r2SCAN ΔSCF on r2SCAN+rVV10 geometries run on gaseous trimethoxoaluminium (Al(OMe)3), C atom (bonded to 3 H and O; one of 3 alike), in the isolated-molecule limit (remark: its lab check passed, but lacked some of these elements) finished: vacuum-referenced C 1s core-level binding energy calibrated against one experimental peak = 292.20 eV, C 1s XPS peak shift in binding energy, referenced to C with 4 bonded H neighbours in CH4 vapour = 1.35 eV, C 1s CLS in the initial-state approximation, relative to C bonded to 4 H in an isolated CH4 molecule = 1.66 eV, final-state term of ΔBE(C 1s) vs. gas-phase CH4 (reference C bonded to 4 H) = -0.31 eV
r2SCAN ΔSCF on r2SCAN+rVV10 geometries run on O(2×2)/Ru(0001) surface with hcp-site O at 1/4 ML coverage, C atom (in C7H5O2Ru; bonded to O and Ru, and to 3 Ru of the surface; one of 2 alike) of reacted RuCpEt(CO)2 (split into C7H5O2Ru (on Ru) and C2H5 (on Ru)), adsorbed at an areal density of 0.99/nm² (remark: its lab check passed, but had no case like this; other products may be lower) finished: BE(C 1s) relative to the Fermi edge with single-line experimental calibration = 285.54 eV
HSE06 ΔSCF on r2SCAN+rVV10 geometries run on bare AlN(10-10) surface, C atom (bonded to 3 H and C) of intact adsorbed acetic acid, adsorbed at an areal density of 1.08/nm² (remark: its lab check passed, but had no case like this; at best metastable, as a reacted form is lower) finished: BE(C 1s) relative to E_vac of the surface prior to adsorption (single-line experimental calibration) = 288.86 eV
r2SCAN ΔSCF on r2SCAN+rVV10 geometries run on O(2×1)/Mo(110) with threefold-hollow adsorption at θ_O = 0.5, C atom (in C2F3O2; bonded to 3 F and C) of reacted CF3COOH (split into C2F3O2 (on Mo) and H (on Mo)), adsorbed at an areal density of 0.89/nm² (remark: its lab check passed, but had no case like this; other products may be lower) finished: BE(C 1s) relative to the Fermi edge with single-line experimental calibration = 291.97 eV
PBEsol ΔSCF on r2SCAN+rVV10 geometries run on bare RuAl(110) surface, C atom (bonded to 3 H and N; one of 2 alike) of intact adsorbed SiH3(NMe2), adsorbed at an areal density of 1.00/nm² (remark: its lab check passed, but had no case like this; at best metastable, as a reacted form is lower) finished: BE(C 1s) relative to the Fermi edge with single-line experimental calibration = 285.71 eV
r2SCAN ΔSCF on r2SCAN+rVV10 geometries run on bare Ir(111), C atom (bonded to 2 H, C and S) of intact adsorbed EtSH, coverage 0.98 per nm² (remark: its lab check passed, but had no case like this) finished: BE(C 1s) relative to the Fermi edge with single-line experimental calibration = 284.90 eV
HSE06 ΔSCF on r2SCAN+rVV10 geometries run on α-cristobalite SiO2(101) with 2.4 OSiMe3 and 2.4 OH per nm², surface C atom (bonded to 3 H, and to Si of the adsorbate; 0.8 Å below the adsorbate-free surface's top heavy atom) beside reacted SiF4 (split into CH3F3Si (with CH3 from the slab, with no bond to the surface) and F (on Si)), coverage 0.61 per nm² (remark: its lab check passed, but had no case like this; one of several forms of this termination; other products may be lower) finished: BE(C 1s) relative to E_vac of the surface prior to adsorption (single-line experimental calibration) = 289.61 eV
HSE06 ΔSCF on r2SCAN+rVV10 geometries run on gaseous (2,4-dimethylpentadienyl)(ethylcyclopentadienyl)ruthenium (Ru(EtCp)(dmpd)), C atom (bonded to H, 2 C and Ru; C-C 1.43 Å, C-Ru 2.22 Å; one of 2 alike), isolated molecule (remark: its lab check passed, but lacked some of these elements) finished: vacuum-referenced C 1s core-level binding energy calibrated against one experimental peak = 289.86 eV, C 1s XPS peak shift in binding energy, referenced to C with 4 bonded H neighbours in CH4 vapour = -0.98 eV
r2SCAN ΔSCF on r2SCAN+rVV10 geometries run on silicon (100) surface in the 2×1 reconstruction with one chlorine atom bonded to each dimer atom, C atom (in C7H6O; bonded to H and 2 C; one of 5 alike) of reacted benzaldehyde (inserted into a surface Si-Si bond), adsorbed at an areal density of 0.85/nm² (remark: its lab check passed, but had no case like this; other products may be lower) finished: BE(C 1s) relative to E_vac of the surface prior to adsorption (single-line experimental calibration) = 289.41 eV
r2SCAN ΔSCF on r2SCAN+rVV10 geometries run on pristine (010) facet of Pnma NiSi (smallest lattice constant b), C atom (bonded to 3 H and C; one of 2 alike) of intact adsorbed acetone, adsorbed at an areal density of 0.89/nm² (remark: its lab check passed, but had no case like this; the thin slab distorts; the surface is metastable, as it has a lower form) finished: BE(C 1s) relative to the Fermi edge with single-line experimental calibration = 284.22 eV
PBEsol ΔSCF on r2SCAN+rVV10 geometries run on bare α-Al2O3(0001), C atom (bonded to 3 C and Pt) of intact adsorbed Pt(MeCp)Me3, coverage 0.73 per nm² (remark: its lab check passed, but had no case like this) finished: BE(C 1s) relative to E_vac of the surface prior to adsorption (single-line experimental calibration) = 290.70 eV
r2SCAN ΔSCF on r2SCAN+rVV10 geometries run on clean Rh(111) surface, C atom (in C4H9S; bonded to 3 H and C) of reacted BuSH (split into C4H9S (on Rh) and H (on Rh)), adsorbed at an areal density of 1.01/nm² (remark: its lab check passed, but had no case like this; other products may be lower) finished: BE(C 1s) relative to the Fermi edge with single-line experimental calibration = 284.46 eV
r2SCAN ΔSCF on r2SCAN+rVV10 geometries run on bare InP(110) surface, C atom (in C2H6N; bonded to 3 H and N; one of 2 alike) of the adsorbed product of the step Hf(NMe2)4 → Hf(NMe2)3* + NMe2*, adsorbed at an areal density of 0.68/nm² (remark: its lab check passed, but had no case like this; the product may have lower forms) finished: BE(C 1s) relative to E_vac of the surface prior to adsorption (single-line experimental calibration) = 289.60 eV
r2SCAN ΔSCF on r2SCAN+rVV10 geometries run on gaseous diethyl ether (Et2O), C atom (bonded to 2 H, O and C; one of 2 alike), in the isolated-molecule limit finished: vacuum-referenced C 1s core-level binding energy calibrated against one experimental peak = 291.99 eV, C 1s XPS peak shift in binding energy, referenced to C with 4 bonded H neighbours in CH4 vapour = 1.15 eV, C 1s CLS in the initial-state approximation, relative to C bonded to 4 H in an isolated CH4 molecule = 1.77 eV, final-state term of ΔBE(C 1s) vs. gas-phase CH4 (reference C bonded to 4 H) = -0.62 eV
HSE06 ΔSCF on r2SCAN+rVV10 geometries run on gaseous N,N'-di-tert-butylacetamidine (HtBu-amd), C atom (bonded to 3 H and C; C-C 1.53 Å; the highest in binding energy of 3 such), in the isolated-molecule limit finished: vacuum-referenced C 1s core-level binding energy calibrated against one experimental peak = 290.42 eV, C 1s XPS peak shift in binding energy, referenced to C with 4 bonded H neighbours in CH4 vapour = -0.42 eV
HSE06 ΔSCF on r2SCAN+rVV10 geometries run on gaseous bis(acetylacetonato)zinc (Zn(acac)2), C atom (bonded to H and 2 C; one of 2 alike), in the isolated-molecule limit (remark: its lab check passed, but lacked some of these elements) finished: vacuum-referenced C 1s core-level binding energy calibrated against one experimental peak = 289.64 eV, C 1s XPS peak shift in binding energy, referenced to C with 4 bonded H neighbours in CH4 vapour = -1.21 eV
RPBE ΔSCF on r2SCAN+rVV10 geometries run on (111) surface of TiN with a full oxygen overlayer where the next nitrogen layer would lie and hydrogen on every third oxygen atom, C atom (in C7H18NSi, which has no bond to the surface; bonded to 2 H, N and C; one of 2 alike) of reacted trimethyl(pyrrolidino)silane (turned into C7H18NSi (with H from the slab, with no bond to the surface)), adsorbed at an areal density of 1.08/nm² (remark: its lab check passed, but had no case like this; an idealized termination; other products may be lower; the hole is probably overscreened in this small cell; a charge-transfer final state, so the main line may lie higher) finished: BE(C 1s) relative to the Fermi edge with single-line experimental calibration = 287.43 eV
PBEsol ΔSCF on r2SCAN+rVV10 geometries run on distorted cubic TaN(100) without adsorbates, C atom (bonded to 3 H and N; one of 4 alike) of intact adsorbed SiMe2(NMe2)2, adsorbed at an areal density of 0.65/nm² (remark: its lab check passed, but had no case like this; the thin slab distorts; the surface is metastable, as it has a lower form; partly dissociated, with a bond stretched by over 18%; the slab is probably too thin, so it may be 0.4 eV off; the hole is probably overscreened in this small cell) finished: BE(C 1s) relative to the Fermi edge with single-line experimental calibration = 286.10 eV
RPBE ΔSCF on r2SCAN+rVV10 geometries run on gaseous tetrakis(tert-butoxo)titanium (Ti(OtBu)4), C atom (bonded to 3 H and C; one of 12 alike), in the isolated-molecule limit finished: vacuum-referenced C 1s core-level binding energy calibrated against one experimental peak = 290.00 eV, C 1s XPS peak shift in binding energy, referenced to C with 4 bonded H neighbours in CH4 vapour = -0.84 eV
PBEsol ΔSCF on r2SCAN+rVV10 geometries run on gaseous 1-isopropylcyclopentadiene (iPrCpH), C atom (bonded to H and 2 C; C-C 1.35 to 1.46 Å; the higher in binding energy of 2 such), in the isolated-molecule limit finished: vacuum-referenced C 1s core-level binding energy calibrated against one experimental peak = 290.13 eV, C 1s XPS peak shift in binding energy, referenced to C with 4 bonded H neighbours in CH4 vapour = -0.71 eV
r2SCAN ΔSCF on r2SCAN+rVV10 geometries run on hydroxylated monoclinic HfO2(-111) surface (2.3 terminal OH/nm², 2.3 bridging OH/nm²), C atom (bonded to H, 2 C and Ru; one of 9 alike) of intact adsorbed RuCp2, adsorbed at an areal density of 0.76/nm² (remark: its lab check passed, but had no case like this) finished: BE(C 1s) relative to E_vac of the surface prior to adsorption (single-line experimental calibration) = 289.61 eV
HSE06 ΔSCF on r2SCAN+rVV10 geometries run on β-Si3N4(0001) (6.0 NH2/nm², 6.0 NH/nm²), C atom (bonded to 2 H, O and C; one of 4 alike) of intact adsorbed Hf(OEt)4, adsorbed at an areal density of 0.67/nm² (remark: its lab check passed, but had no case like this) finished: BE(C 1s) relative to E_vac of the surface prior to adsorption (single-line experimental calibration) = 290.42 eV
HSE06 ΔSCF on r2SCAN+rVV10 geometries run on gaseous tricarbonyl(1,3-cyclohexadiene)ruthenium (Ru(chd)(CO)3), C atom (bonded to H, 2 C and Ru; C-C 1.41 to 1.43 Å, C-Ru 2.19 Å; one of 2 alike), isolated molecule (remark: its lab check passed, but lacked some of these elements) finished: vacuum-referenced C 1s core-level binding energy calibrated against one experimental peak = 290.94 eV, C 1s XPS peak shift in binding energy, referenced to C with 4 bonded H neighbours in CH4 vapour = 0.10 eV
PBEsol ΔSCF on r2SCAN+rVV10 geometries run on clean W(110) surface, C atom (in C6H13S; bonded to 2 H and 2 C; C-C 1.52 Å; one of 3 alike) of reacted HexSH (split into C6H13S (on W) and H (on W)), adsorbed at an areal density of 0.88/nm² (remark: its lab check passed, but had no case like this; other products may be lower) finished: BE(C 1s) relative to the Fermi edge with single-line experimental calibration = 284.50 eV